compound; symmetry; case; functional; result
MgHgZn2S4; I-4; wavelength: 355, thickness: 2000, diameter: 50, bias: 3, gap: HSE06, bands: semilocal; AMSET (on r²SCAN's bands); "photodiode electron mobility μn 142.6 cm²/(V s); hole mobility in the photodiode 12.8 cm²/(V s)"
Ge2H4Mg3O9; #157; -; r²SCAN; volume 10.6 A^3/atom
ordered Cd0.8Zn0.2Se; #82; -; HSE06; calculated Eg 1.62 eV
NbCoB2; Pnma; (001) surface; r²SCAN; vacuum work function 4.60 eV